* BaSrZrRuO6 (space group #8): DFT (PBE) mean distance from Ba to its 8 nearest neighbours 2.733 Å, mean distance from Sr to its 8 nearest neighbours 2.638 Å
* BaSrZr2O6 (space group #31): DFT (PBE) mean distance from Ba to its 8 nearest neighbours 2.872 Å